First-principles data

Calculations on HfCl4 adsorbed on a full inhibitor layer of butanoic acid (bound by nPrCOOH + OH* → C4H7O2* + H2O; 5.0 per nm²) on OH-terminated amorphous HfO$_{2}$ (6.7 OH nm⁻²) (A = 1.19 nm² per cell) with optB88-vdW//r2SCAN+rVV10 (remark: not checked against measurements; one patch of a glass that a learned potential made) yield a molecular ΔE$_{ads}$ (negative for binding) of -0.63 eV. Calculations on the reaction Ru(CO)3(dmbd·H)* + H2 → RuH(CO)3* + dmbd·H2 on TiN(111), with a full layer of O in the places of the next N, and H on one O in three, carrying the product of O-H* + Ru(dmbd)(CO)3 → O-Ru(CO)3(dmbd·H)* (A = 0.93 nm² per cell) with RPBE//r2SCAN+rVV10 (remark: not checked against measurements; a higher saddle may lie on the way; the reference surface relaxed to a lower form) yield a transition-state level, with the zero of energy at the separated reactants of 1.23 eV. With transition-state theory on rev-vdW-DF2//r2SCAN+rVV10, we obtain for the reaction O-H* + MoCl5 → O-MoCl4* + HCl at a full inhibitor layer of (dimethylamino)dimethyl(3,3,3-trifluoropropyl)silane (bound by SiMe2(C2H4CF3)(NMe2) + H* → SiC5H10F3* + C2H7N; 2.1 per nm²), less one molecule per cell, on amorphous SiO2 with 4.1 OH per nm² (1.45 nm² cell, gas at 10 Pa) (remark: not checked against measurements; one patch of a glass that a learned potential made; the slab has a lower form; with estimated vibrations) a log10 of the net rate per site in s⁻¹ at 250 °C, ignoring competing reactions of -1.3, a log10 of the net rate per site in s⁻¹ at 400 °C, ignoring competing reactions of -1.2 and a log10 of the net rate per site in s⁻¹ at 550 °C, ignoring competing reactions of -1.1.